Formula  Space group  System  Method  Remark  Result
half-Heusler LiInSn  -  crystal structure from r2SCAN  PBEsol + Boltzmann transport with a constant mean free path  the same calculation in r2SCAN missed its lab check  apparent carrier density from the size of the mean Hall coefficient at 295 K 0.448 ×10²² cm⁻³; Hall mobility at 295 K per nm of mean free path 1.70 cm²/(V s)
the gas-phase dissociative electron attachment e⁻ + Si(tBu)F2 → Si(tBu)F⁻ + F  -  -  B2GP-PLYP-D3(BJ)//ωB97X-D3(BJ)  not checked against measurements  thermochemical threshold energy at 0 K 4.72 eV
H2S on the unpassivated, W-terminated (0001) surface of WC  -  coverage 1.14 per nm², reacted: split into S (on W) and 2 × H (on W), 2 S-H bonds opened  vdW-DF2  the same calculation in r2SCAN+rVV10 missed its lab check; other products may be lower  reactive adsorption energy from the gas (negative if exothermic) -4.31 eV
bixbyite indium(III) oxide  -  O_i–Si_In complex, charge +2, spin 1/2, on the In site with 6 O at a mean 2.19 Å, about C1 symmetry, nucleus: O with 1 O at 1.32 Å and 1 Si at 1.87 Å, part of the defect and with the most spin  HSE06 hybrid DFT  -  principal ¹⁷O hyperfine value (smallest in size) 44.0 MHz; principal ¹⁷O hyperfine value (middle in size) 47.1 MHz; principal ¹⁷O hyperfine value (largest in size) -238 MHz; core-polarization part of the isotropic ¹⁷O hyperfine coupling 79.0 MHz
amorphous In-Ga-O with In:Ga = 2:1  -  O atom (bonded to 3 In and 1 Ga; 3.86 Å from the defect) at an O vacancy (charge 0; the missing O was bonded to 2 In and 1 Ga; nearest metals In at 1.5 Å, In at 1.8 Å, Ga at 1.9 Å, Ga at 3.5 Å and In at 3.6 Å)  LAK on r2SCAN geometries  such values missed their lab check; a learned potential made the glass  quadrupole coupling C_Q of ¹⁷O 2.92 MHz
clean molybdenum (110) surface  -  reaction Et* + H* → C2H6 (ligand's removal by adsorbed hydrogen; following C2H6 → Et* + H*), surface cell area 1.12 nm²  rev-vdW-DF2//r2SCAN+rVV10  not checked against measurements  activation barrier 1.40 eV; reverse barrier (from the adsorbed products) 0.64 eV
elementary step MoCl* → Mo* + Cl* over the silicon-terminated (10-11) facet of hexagonal MoSi2  -  -  r2SCAN+rVV10//rev-vdW-DF2  the same calculation in rev-vdW-DF2 missed its lab check  activation barrier from the adsorbed reactant 1.35 eV
gaseous SbI2  -  name: antimony diiodide  PBE0-D3(BJ)//ωB97X-D3(BJ)  not checked against measurements; probably a little low, as the bonds to iodine come out too short  vertical electron affinity 1.83 eV
methylated a-SiO2 slab modeling SiOCH, bearing 2.8 Si-CH3 groups and 1.4 OH groups per nm²  -  reaction O-H* + Ru(tmm)(CO)3 → O-Ru(CO)3(tmm·H)* (Ru(tmm)(CO)3 = tricarbonyl(trimethylenemethane)ruthenium) at a full inhibitor layer of HCOOH (bound by HCOOH + OH* → CHO2* + H2O; 1.4 per nm²), less one molecule per cell,, at a gas pressure of 10 Pa, in a 1.45 nm² simulation cell  transition-state theory on HSE06-D3(BJ)//r2SCAN+rVV10  not checked against measurements; one patch of a glass that a learned potential made; the product can fall back, so it assumes a further step that takes 1 s; the slab may have a lower form; with estimated vibrations  log10 of the net rate per site in s⁻¹, ignoring competing reactions (150 °C) -28.8; log10 of the net rate per site in s⁻¹, ignoring competing reactions (250 °C) -25.9; log10 of the net rate per site in s⁻¹, ignoring competing reactions (350 °C) -24.0
encounter complex in the gas-phase silyl-transfer reaction between RhCl3 and SiH4 yielding Rh(SiH3)Cl2 and HCl  -  spin multiplicity 1  ωB97X-D3(BJ)  a ground state's spin is unsure  entropy at 298 K and 1 bar relative to the separated reactants -141.6 J/(mol K)
Mo/TiN/Mo sandwich with bcc (110) leads and ~10 Å of melt-quenched TiN  -  lowest-E of 3 small models, layers in order from the bottom up, parallel close-packed rows  PBEsol + Landauer transport  the same calculation in r2SCAN missed its lab check on sharp joins of pure metals; a learned potential made the glass; the film has reacted with the leads; its magnetic state is unsure  specific resistance 3.78 fΩ m²; mean electron reflection probability 81.9 %; Landauer conductance per area 0.2165 ×10¹⁵ S/m²
sphalerite-structure GaN:Dy (16.7 at.% of cations)  -  zero stress, one Ga40Dy8N48 special quasirandom structure (SQS)  HSE06 on r2SCAN+rVV10 geometries  this method missed its lab check; 4f levels left out  computed band gap (counting any defect levels) 3.1 eV
amorphous In-Zn-O with In:Zn = 1:2  -  Zn atom (with a share of the trapped electrons; neighbours O at 1.92, 1.96 and 2.02 Å; nearest metal In at 2.67 Å; 1.98 Å from the defect) at an O vacancy (charge 0; the missing O was bonded to 2 In and 2 Zn; nearest metals In at 2.0 Å, Zn at 2.0 Å, Zn at 2.1 Å, In at 2.4 Å and Zn at 3.4 Å)  LAK on r2SCAN geometries  such values missed their lab check; a learned potential made the glass; it may ionize in a larger cell; the sign means little, as η is near 1  quadrupole coupling C_Q of ⁶⁷Zn -26.8 MHz; field-gradient asymmetry η 0.97
Heusler Ni2ZnGe  -  -  RPBE + Boltzmann transport with electron-phonon scattering  the same calculation in r2SCAN missed its lab check  phonon-limited resistivity at 295 K 31.0 μΩ cm; electron mean free path at 295 K, as ρλ over the phonon-limited resistivity 2.40 nm
TiN(111), with a full layer of NH in the places of the next N  -  reaction N-TiCl3* + NH3 → N-TiCl2(NH2)* + HCl (co-reactant's ligand exchange; following N-H* + TiCl4 → N-TiCl3* + HCl; the grafted Ti is bonded to one N and two NH of the surface), 0.93 nm² cell  r2SCAN+rVV10  this method missed its lab check on barriers; a lower path may exist  activation barrier (from the adsorbed state) 1.60 eV; transition-state energy (relative to the separated reactants) 0.93 eV; reverse barrier (from the adsorbed products) 0.10 eV; overall barrier (largest rise from any state to a later one, desorption included) 1.78 eV
aqueous cleavage of the Al-O bond of Al(OH)2(H2O)-OSi(OH)3 (a cluster model of a silicate of Al) by HO2⁻ (keeping its O-O bond)  -  with 3 extra explicit water molecules and 1 M etchant, route where the new group first attaches to the metal  ωB97M-V/SMD//B3LYP-D4  this method missed its lab check; includes the metal's uptake of water; the metal may hold too few waters; forms with a further bridge, which can be much lower, were left out  Gibbs energy of the product complex relative to the separated reactants (25 °C) -39.3 kJ/mol
H-transfer step from adsorbed CHNH2 to the Ru(10-15) surface, CHNH2* → CHNH* + H*  -  -  r2SCAN+rVV10//rev-vdW-DF2  the same calculation in rev-vdW-DF2 missed its lab check  activation barrier from the adsorbed reactant 0.72 eV
isolated neutral Ti–Te diatomic system  -  state: lowest found, energy reference: free atoms  scalar-relativistic r2SCAN  not checked against measurements; r2SCAN's free Ti atom has a configuration that isn't the lowest in CCSD(T)  interaction energy (1 Å apart) 173.6 eV; interaction energy (1.1 Å apart) 116.8 eV; interaction energy (1.2 Å apart) 76.94 eV; interaction energy (1.3 Å apart) 51.07 eV; interaction energy (1.4 Å apart) 33.89 eV; interaction energy (1.5 Å apart) 22.30 eV
MoP (molybdenum phosphide)  P-6m2  unsupported 0.49-nm-thick nanosheet with (11-20) faces, made, number of atomic layers N = 3  PBEsol on rescaled r2SCAN geometries  not checked against measurements  excess energy over the bulk crystal (0 K) 0.940 eV/atom; excess energy per nominal surface area (0 K) 2.57 J/m²
aqueous-phase scission of the germanium–tin bond in GeF3-SnH3 (a molecular model for GeSn) by the F⁻ ion  -  extra explicit waters: 3, etchant: 1 M, mechanism: associative  ωB97M-V/SMD//B3LYP-D4  this method missed its lab check  Gibbs energy barrier at 25 °C (largest rise from the reactants or any minimum reached first) 117.3 kJ/mol; log10 of the Eyring rate per bond in s⁻¹ (25 °C, 1 mol/L of etchant) -7.7; log10 of the second-order Eyring rate constant per bond in L mol⁻¹ s⁻¹ (25 °C, dilute limit) -7.6
the Cu vacancy on fcc Cu(210)  -  in a larger cell of 180 sites, ideal cut  RPBE  not checked against measurements; this ideal face wouldn't be stable in equilibrium  formation energy (against the bulk) 0.01 eV
B19 WIr  -  (111) single crystal, in-plane transport perpendicular to [1-10], fully diffuse surface scattering (p = 0)  r2SCAN + a Boltzmann size-effect model  not checked against measurements; its bulk resistivity comes from a calculation that missed its lab check  thin-film resistivity at 295 K (5 nm thick) 19.8 μΩ cm; thin-film resistivity at 295 K (10 nm thick) 15.8 μΩ cm; thin-film resistivity at 295 K (20 nm thick) 13.6 μΩ cm
an O vacancy near the interface of amorphous HfO2 on amorphous InGa3Zn2O8  -  6.3 Å into the amorphous InGa3Zn2O8 from interface 2, at a site bonded to 3 Ga + 1 Zn  HISS  one site in one model; a metastable level in HSE06; the glass itself may hold the carrier; a nearby site is lower; a lower state of another sort isn't counted; a lower structure may be missing; the same calculation in HSE06 missed its lab check  transition level above valence band of amorphous InGa3Zn2O8 (+2/+1) 3.50 eV
monolayer WS2 capped with amorphous HfO2  -  model's 2 O atoms bonded to three Hf and one H in the amorphous HfO2 in a stack  PBEsol on HSE06+D3(BJ) geometries  atoms' shifts narrowly missed their lab check; one small model of the interface  mean initial-state O 1s binding-energy shift (relative to the mean line inside the amorphous HfO2) 0.81 eV; lowest initial-state O 1s binding-energy shift (relative to the mean line inside the amorphous HfO2) 0.53 eV; highest initial-state O 1s binding-energy shift (relative to the mean line inside the amorphous HfO2) 1.09 eV
Ti substituting for Si at the metastable form of the coincidence interface of C54 TiSi2(001) with N-terminated TiN(111)  -  one antisite atom per 1.38 nm², matched at 7:19 surface cells, rotated by 4.2°, TiN strained by -3.1% and -3.6%, with a the shortest axis and c the longest  r2SCAN meta-GGA  not checked against measurements; an idealized interface, with no sites tried inside the TiN; the clean interface may be only metastable; the fracture surfaces are metastable; the host has moments that may be an artifact; the conductor would break within itself first  free-surface segregation energy from a substitutional site in bulk TiSi2 (negative if bound) (antisite atom on the TiSi2 fracture surface) -1.84 eV
amorphous Al2O3 with 7.2 OH/nm²  -  MoO2Cl2 adsorbed on a full inhibitor layer of methanesulfonic acid (bound by MeSO3H + OH* → CH3SO3* + H2O; 3.6 per nm²), at a gas pressure of 10 Pa, in a 1.11 nm² simulation cell  transition-state theory on r2SCAN+rVV10  not checked against measurements; one patch of a glass that a learned potential made; the slab has a lower form; with estimated vibrations  log10 of the equilibrium fractional coverage by the intact molecule, ignoring reactions (400 °C) -7.2
the reactant complex of the gas-phase protolysis MoO2Br2 + CH3CH(CH3)OH → MoO2(CH3CH(CH3)O)Br + HBr  -  singlet  ωB97X-D3(BJ)  -  Mo-Br distance (bond that the reaction breaks) 2.45 Å; Mo-Br Mayer bond order (bond that the reaction breaks) 0.92; H-O distance (bond that the reaction breaks) 0.97 Å; H-O Mayer bond order (bond that the reaction breaks) 0.94; Mo-O distance (bond that the reaction forms) 2.35 Å; Mo-O Mayer bond order (bond that the reaction forms) 0.23
gas-phase dissociation SnMe2(OMe)⁺ → SnMe(OMe) + CH3⁺  -  -  ωB97M-V//ωB97X-D3(BJ)  not checked against measurements  dissociation energy at 0 K 4.46 eV
gas-phase reaction TiCl3(Me-amd) → TiCl2(Me-amd) + Cl  -  Me-amd: N,N'-dimethylacetamidinato  PBE0-D3(BJ)  -  Ti-Cl distance to the leaving ligand in the reactant 2.236 Å; total Wiberg-Mayer bond order to the leaving ligand 0.90; relaxed force constant of the bond that breaks 195 N/m; Bader charge on the leaving ligand in the reactant -0.59 e; electronic dissociation energy to unrelaxed fragments 383 kJ/mol
O-site N dopant in amorphous InGaZnO (In/Ga/Zn = 5/1/3)  -  original O-site coordination: 1 Ga + 2 Zn at 1.85, 1.94 and 1.95 Å, respectively  r2SCAN meta-GGA  a learned potential made the glass; not checked against measurements, and a related check on crystals missed; one site in one model  transition level above valence band (+1/-1) 0.59 eV
gas-phase ion-pair formation e⁻ + SiCpH3 → SiH3⁺ + Cp⁻ + e⁻  -  -  ωB97M-V//ωB97X-D3(BJ)  not checked against measurements  thermochemical threshold energy at 0 K 9.20 eV
bare monoclinic HfO2(-111)  -  C atom (bonded to H, 2 C and Ru, and to Hf of the surface) of intact adsorbed Ru(EtCp)2, coverage 0.76 per nm²  HSE06 ΔSCF on r2SCAN+rVV10 geometries  not checked against measurements  core-level C 1s binding-energy shift (relative to C bonded to H, 2 C and Ru in gaseous Ru(EtCp)2, 1.43, 1.43 and 2.18 Å from its heavy neighbours) -0.03 eV